When the reaction Na-O + H2O → Na-OH + H-O of one molecule with one Na-O bond in amorphous phase of Na$_2$Si$_2$O$_5$ (single 2.48 Å bond chosen for low E$_{TS}$, 4 O around the attacked Na, 1 Si and 3 Na around the leaving O, whose other bonds make 96°, 120° and 121° with this one) is calculated with PBE0-D3(BJ) on r2SCAN+rVV10 geometries (remark: barely checked against measurements; a learned potential made the glass; other bonds change too; probably about 0.2 eV too low, to judge by coupled cluster on molecules; the search is unsure in glasses with a metal; leaves out any barrier to the bond's final parting; includes a lasting rearrangement of the glass), the ΔE‡ (relative to the separated gas molecule and glass) is -0.63 eV. We ran r2SCAN ΔSCF on r2SCAN+rVV10 geometries on a surface Ta atom (bonded to 5 N, and to O and N of the adsorbate; 0.2 Å below the adsorbate-free surface's top heavy atom) beside intact adsorbed N2O on clean (100) facet of the cubic polymorph of TaN (distorted structure) (surface coverage 0.65 nm⁻²) (remark: its lab check passed, but had no case like this; the thin slab distorts; the surface is metastable, as it has a lower form; the slab is probably too thin, so it may be 0.4 eV off; its calibration, in a metal, may not carry over; at best metastable, as a reacted form is lower) and found that its binding energy of the Ta 4f7/2 photoemission line (zero at the Fermi level, calibrated using one measured line) is 24.69 eV. When the gas-phase reaction HCN → CN + H is calculated with a collision-limit estimate on r2SCAN-D4//PBE0-D3(BJ) with Lindemann falloff (remark: not checked against measurements), the decadic logarithm of the maximum rate coefficient in s⁻¹ at 300 °C in 100 Pa of N$_2$ is -36.9. We ran r2SCAN-D4//ωB97X-D3(BJ) on gaseous ReBr3⁻ (sextet, anion of: rhenium tribromide) and found that its electronic energy of the quartet relative to the sextet is 0.22 eV. We ran transition-state theory on r2SCAN+rVV10 on the reaction O-H* + HfCl4 → O-HfCl3* + HCl at a full inhibitor layer of acetic acid (bound by AcOH + OH* → C2H3O2* + H2O; 3.4 per nm²), less one molecule per cell, on amorphous SiO$_2$ with 4.1 OH per 100 Å² of surface (1.45 nm² surface unit cell, gas-phase pressure of 10 Pa) (remark: not checked against measurements; one patch of a glass that a learned potential made; the slab has a lower form; with estimated vibrations) and found that its log10 of the net turnover frequency in s⁻¹ at 150 °C, neglecting competing reactions is 3.8, its log10 of the net turnover frequency in s⁻¹ at 250 °C, neglecting competing reactions is 3.9 and its log10 of the net turnover frequency in s⁻¹ at 350 °C, neglecting competing reactions is 3.4. When the reaction SiHCl3(g) → SiHCl2* + Cl* (dissociative adsorption) at the two atoms of one dimer (bare Ge and bare Ge) on Ge(001)-(2×1):Cl surface, apart from the reacting sites (2.56 nm² supercell) is calculated with transition-state theory on rev-vdW-DF2//r2SCAN+rVV10 (remark: r2SCAN+rVV10 missed its lab check on barriers), the lg(r/s⁻¹) per free surface site, gas → TS, 1 Torr, 300 °C is -1.6, the lg(r/s⁻¹) per free surface site, gas → TS, 1 Torr, 400 °C is -1.3, the lg(r/s⁻¹) per free surface site, gas → TS, 1 Torr, 500 °C is -1.0, the log10 of the rate coefficient in s⁻¹ for crossing the barrier out of the adsorbed state at 300 °C is 4.9, the log10 of the rate coefficient in s⁻¹ for crossing the barrier out of the adsorbed state at 400 °C is 5.9 and the log10 of the rate coefficient in s⁻¹ for crossing the barrier out of the adsorbed state at 500 °C is 6.7. We ran rev-vdW-DF2 on BH$_2$OC(CF$_3$)(CHC(CF$_3$)(O)) adsorbed on the Ir(111) surface (remark: this method missed its lab check on binding energies; a bond is so stretched that an adsorbate may be little more than its pieces; some starts fell apart, so it may be short-lived) and found that its adsorption Gibbs free energy ΔG$_{ads}$(T, p) at T = 200 °C and p = 10 Pa, harmonic approximation is -0.62 eV, its adsorption Gibbs free energy ΔG$_{ads}$(T, p) at T = 300 °C and p = 10 Pa, harmonic approximation is -0.31 eV and its adsorption Gibbs free energy ΔG$_{ads}$(T, p) at T = 400 °C and p = 10 Pa, harmonic approximation is -0.01 eV. When the reaction [C4H12NSi]* + Mo(NtBu)2(NMe2)2 → NMe2* + [C4H12NSi]Mo(NtBu)2(NMe2)* (Mo(NtBu)2(NMe2)2 = bis(tert-butylimido)bis(dimethylamido)molybdenum) at a full inhibitor layer of bis(dimethylamino)dimethylsilane (bound by SiMe2(NMe2)2 → SiC4H12N* + C2H6N*; 1.1 per nm²) on bare TiN(100) (1.78 nm² cell, gas at 10 Pa) is calculated with transition-state theory on r2SCAN+rVV10 (remark: not checked against measurements; its electronic state is in doubt; with estimated vibrations), the log10 of the prefactor of the reaction from the adsorbed state in s⁻¹ at 250 °C is 8.6 and the log10[k(250 °C)/s⁻¹] for the adsorbed precursor state reacting is -17.9. When polar orthorhombic HfO$_2$ (space group 29) with cation-site Ca at 3.12% and compensating O vacancies on 1.56% of the O sublattice ((001) film, -2% biaxial strain, Hf$_{31}$CaO$_{63}$ SQS cell, homogeneous polarization switching via Pbcm with O crossing the cation planes) is calculated with r2SCAN+rVV10 (remark: not checked against measurements), the barrier height for polarization switching is 147.4 meV per formula unit, the E$_{reversed}$ − E$_{initial}$ (dopants fixed in place) is -0.1 meV per formula unit and the P$_{sp}$ (half the switching charge along c) is 65.5 μC/cm². When the indium phosphide InP in F-43m ([210] tensile deformation with full transverse and shear relaxation) is calculated with GGA-PBEsol (remark: not checked against measurements), the engineering tensile strain at peak stress is 21 %. We ran PBEsol ΔSCF on r2SCAN geometries on a H interstitial defect ($\mathrm{H_{i}}$) in beta-Si$_3$N$_4$ in P6$_3$/m (charge -1, atom: N with 3 Si at 1.68 to 1.74 Å, 2.1 Å from the defect) (remark: such values missed their lab check) and found that its nitrogen 1s core-electron binding energy minus its value at the same site in the defect-free lattice is -1.18 eV and its N 1s core-level binding energy shift relative to the average over N sites in the perfect crystal is -1.08 eV. We ran r²SCAN on an In atom (with a share of the trapped electrons; neighbours O at 2.15, 2.17 and 2.36 Å; nearest metal Ga at 2.69 Å; 3.96 Å from the defect) at interstitial H (charge -1; as a hydroxyl; nearest metals Zn at 2.5 Å, Ga at 2.5 Å, In at 2.7 Å, Ga at 2.8 Å and Ga at 2.8 Å) in In-Ga-Zn oxide (amorphous, 2:2:1 metal atomic ratio) (remark: not checked against measurements; a learned potential made the glass; metals trap two of the electrons, and in HSE06 such forms are almost never as stable as charge +1; without the cell's charged background, about 0.2 eV higher per unit of positive charge; with the core hole its sign may differ) and found that its initial-state In 1s core-level binding energy shift relative to the In average in the defect-free film is 0.55 eV and its initial-state contribution to the In 1s binding energy shift, referenced to the same atom with no defect present is -0.16 eV. We ran PBEsol + defect scattering theory on H substituting for Al in an off-center position in intermetallic Al$_3$Sc in Pm-3m (remark: not checked against measurements) and found that its dilute-limit defect resistivity per at.% is 9.67 μΩ cm per at.%. When gaseous GeMeBr2⁺ (singlet, cation of: dibromo(methyl)germanium) is calculated with ωB97X-D3(BJ), the d(Ge–C) is 1.909 angstrom, the centre-to-ligand Ge–Br distance is 2.197 angstrom, the bromine–germanium–bromine angle is 116 ° and the θ(Br–Ge–C) is 122 °. We ran DD-PBE0 on a substitutional chlorine impurity (Cl_O) in amorphous In-Ga-Zn-O of composition In:Ga:Zn = 1:2:1 (O site whose first coordination shell was Ga, Ga, Zn and In at 1.95, 1.98, 2.03 and 2.16 Å, respectively) (remark: a learned potential made the glass; not checked against measurements; one site in one model) and found that its E$_c$ − ε(+1/-1) is -0.10 eV. We ran LDA on antipolar orthorhombic Pbca ZrO$_2$ with 1.56% uncompensated O vacancies on the O sites (Zr$_{32}$O$_{63}$ cell at its equilibrium lattice parameters) (remark: not checked against measurements) and found that its E − E_Pca2_1 is -14.7 meV per formula unit.